SiO$_2$ with an amorphous structure, one HCl molecule, diffusion bottleneck of a single cell, in an Si7O7 ring, centered 2.1 Å from the closest atom of the guest-free glass, closest contact d(H–O) = 2.06 Å by transition-state theory on r2SCAN+rVV10 (remark: not checked against measurements; a learned potential made the glass; may hold only below about 10^5 Pa; uncertain by an order of magnitude or more; a real film may be far more permeable) -> log10 permeability coefficient (mol m⁻¹ s⁻¹ Pa⁻¹) for that cell at 25 °C, dilute gas -33.7
Si$_4$O$_5$N$_2$ with an amorphous structure, one Ne atom by transition-state theory on r2SCAN on r2SCAN+rVV10 geometries (remark: not checked against measurements; a learned potential made the glass; uncertain by an order of magnitude or more; a real film may be far more permeable; in some cells the top is approximate, as no saddle converged, or the barrier is only a lower bound for its path) -> log10 of the permeability coefficient in mol/(m·s·Pa) at infinite dilution and 25 °C, median over 5 simulation cells -27.0, log10 of the permeability coefficient in mol/(m·s·Pa) at infinite dilution and 200 °C, median over 5 simulation cells -22.0, log10 of the permeability coefficient in mol/(m·s·Pa) at infinite dilution and 400 °C, median over 5 simulation cells -19.5, log10 of the permeability coefficient in mol/(m·s·Pa) at infinite dilution and 900 °C, median over 5 simulation cells -16.9
glassy phosphosilicate network of composition Si$_{32}$P$_4$O$_{74}$ with 0.125 P atoms per Si, one NH3 molecule by transition-state theory on PBE0-D3(BJ) on r2SCAN+rVV10 geometries (remark: not checked against measurements; the glass is a bond-switching model; uncertain by an order of magnitude or more; a real film may be far more permeable; in some cells a lower path may be missing) -> log10 of the permeability coefficient in mol/(m·s·Pa) at infinite dilution and 200 °C, median over 5 simulation cells -18.5, log10 of the permeability coefficient in mol/(m·s·Pa) at infinite dilution and 400 °C, median over 5 simulation cells -17.8, log10 of the permeability coefficient in mol/(m·s·Pa) at infinite dilution and 900 °C, median over 5 simulation cells -16.9
OSG (SiCOH) with two methyl groups per three Si atoms (modeled as Si$_{27}$C$_{18}$O$_{45}$H$_{54}$), one triplet O2 molecule, closest guest–host pair O···H at 2.57 Å, in one cell's bottleneck centred 1.75 Å from the nearest atom of the glass without the guest by transition-state theory on r2SCAN+rVV10 (remark: not checked against measurements; the glass is a bond-switching model; the search can miss sites where the gas takes an electron or reacts; what the saddle joins is unconfirmed; the top is approximate, as no saddle converged; uncertain by an order of magnitude or more; a real film may be far more permeable) -> log10 permeability coefficient (mol m⁻¹ s⁻¹ Pa⁻¹) for that cell at 25 °C, dilute gas -13.1, log10 permeability coefficient (mol m⁻¹ s⁻¹ Pa⁻¹) for that cell at 200 °C, dilute gas -13.2, log10 permeability coefficient (mol m⁻¹ s⁻¹ Pa⁻¹) for that cell at 400 °C, dilute gas -13.1
hydrogenated amorphous silicon nitride (SiN:H) with 20% H (modelled as Si44N62H26), one triplet O2 molecule, at one cell's bottleneck, in a ring of 7 Si and 7 N atoms, centred 1.27 Å from the nearest atom of the undisturbed glass, closest contact O to H 1.76 Å by transition-state theory on r2SCAN+rVV10 (remark: not checked against measurements; the glass is a bond-switching model; the search can miss sites where the gas takes an electron or reacts; for the intact gas, which may also react with the glass; the gas is partly an ion, which semilocal DFT favours; some of the gas's spin passes to the glass; uncertain by an order of magnitude or more; a real film may be far more permeable) -> log10 permeability coefficient (mol m⁻¹ s⁻¹ Pa⁻¹) for that cell at 25 °C, dilute gas -82.9, log10 permeability coefficient (mol m⁻¹ s⁻¹ Pa⁻¹) for that cell at 200 °C, dilute gas -58.2, log10 permeability coefficient (mol m⁻¹ s⁻¹ Pa⁻¹) for that cell at 400 °C, dilute gas -45.7
Si$_2$N$_2$O with an amorphous structure, one Ar atom, within a ring of 5 Si, 4 N and 1 O at a single cell's bottleneck, centred 2.05 Å from the nearest atom of the undeformed glass, tightest contact 2.43 Å between Ar and Si by transition-state theory on r2SCAN+rVV10 (remark: not checked against measurements; a learned potential made the glass; uncertain by an order of magnitude or more; a real film may be far more permeable) -> log10 permeability coefficient (mol m⁻¹ s⁻¹ Pa⁻¹) for that cell at 25 °C, dilute gas -96.7, log10 permeability coefficient (mol m⁻¹ s⁻¹ Pa⁻¹) for that cell at 200 °C, dilute gas -66.3, log10 permeability coefficient (mol m⁻¹ s⁻¹ Pa⁻¹) for that cell at 400 °C, dilute gas -51.0, log10 permeability coefficient (mol m⁻¹ s⁻¹ Pa⁻¹) for that cell at 900 °C, dilute gas -35.4
amorphous Si$_{42}$C$_{10}$O$_{64}$ cell representing H-free SiOC with 9 at.% C, one Xe atom by transition-state theory on r2SCAN+rVV10 (remark: not checked against measurements; the glass is a bond-switching model; may hold only below about 10^3 Pa; uncertain by an order of magnitude or more; a real film may be far more permeable; in some cells the top is approximate, as no saddle converged) -> log10 of the permeability coefficient in mol/(m·s·Pa) at infinite dilution and 25 °C, median over 5 simulation cells -49.4
amorphous SiOCN with 11% H (modelled as Si40O40N18C10H14), one Kr atom by transition-state theory on r2SCAN+rVV10 (remark: not checked against measurements; the glass is a bond-switching model; may hold only below about 10^4 Pa; uncertain by an order of magnitude or more; a real film may be far more permeable) -> log10 of the permeability coefficient in mol/(m·s·Pa) at infinite dilution and 25 °C, median over 5 simulation cells -40.5
hydrogenated amorphous silicon carbonitride (a-SiCN:H, 21 at.% H, Si$_{46}$N$_{32}$C$_{26}$H$_{28}$ cell), one HF molecule, at the diffusion bottleneck of one model cell, within a ring of 10 silicon, 4 carbon and 6 nitrogen atoms, centred 2.23 Å from the nearest atom of the undistorted glass, with a closest contact of 2.03 Å between H and H by transition-state theory on r2SCAN+rVV10 (remark: not checked against measurements; the glass is a bond-switching model; for the intact gas, which may also react with the glass; uncertain by an order of magnitude or more; a real film may be far more permeable) -> log10 permeability coefficient (mol m⁻¹ s⁻¹ Pa⁻¹) for that cell at 200 °C, dilute gas -10.9, log10 permeability coefficient (mol m⁻¹ s⁻¹ Pa⁻¹) for that cell at 400 °C, dilute gas -11.8
BPSG with an atomic ratio B:P:Si = 3:2:14 (modeled as Si$_{28}$B$_6$P$_4$O$_{75}$), one CH4 molecule, in the ring of 7 Si, 1 B, 3 P and 11 O atoms forming one cell's bottleneck, centered 2.22 Å from the closest atom of the undeformed glass, with a closest contact of 2.15 Å between H and O by transition-state theory on r2SCAN+rVV10 (remark: not checked against measurements; the glass is a bond-switching model; uncertain by an order of magnitude or more; a real film may be far more permeable) -> log10 permeability coefficient (mol m⁻¹ s⁻¹ Pa⁻¹) for that cell at 25 °C, dilute gas -31.6, log10 permeability coefficient (mol m⁻¹ s⁻¹ Pa⁻¹) for that cell at 200 °C, dilute gas -25.4, log10 permeability coefficient (mol m⁻¹ s⁻¹ Pa⁻¹) for that cell at 400 °C, dilute gas -22.2, log10 permeability coefficient (mol m⁻¹ s⁻¹ Pa⁻¹) for that cell at 900 °C, dilute gas -18.8
low-k organosilicate glass (SiCOH) with a 1:3 CH3:Si ratio (Si$_{30}$C$_{10}$O$_{55}$H$_{30}$ supercell), one CO2 molecule, closest guest–host pair O···H at 2.35 Å, in one cell's bottleneck centred 2.36 Å from the nearest atom of the glass without the guest by transition-state theory on r2SCAN+rVV10 (remark: not checked against measurements; the glass is a bond-switching model; may hold only below about 10^5 Pa; one of the path's saddles is unconfirmed, so the barrier may be too low; uncertain by an order of magnitude or more; a real film may be far more permeable) -> log10 permeability coefficient (mol m⁻¹ s⁻¹ Pa⁻¹) for that cell at 25 °C, dilute gas -23.5
low-k organosilicate glass (SiCOH) with a 1:1 CH3:Si ratio (Si$_{22}$C$_{22}$O$_{33}$H$_{66}$ supercell), one HF molecule, at one supercell's bottleneck, with a closest H–H contact of 1.98 Å and its centre 1.59 Å from the nearest atom of the empty host by transition-state theory on r2SCAN+rVV10 (remark: not checked against measurements; the glass is a bond-switching model; uncertain by an order of magnitude or more; a real film may be far more permeable) -> log10 permeability coefficient (mol m⁻¹ s⁻¹ Pa⁻¹) for that cell at 200 °C, dilute gas -13.7, log10 permeability coefficient (mol m⁻¹ s⁻¹ Pa⁻¹) for that cell at 400 °C, dilute gas -13.6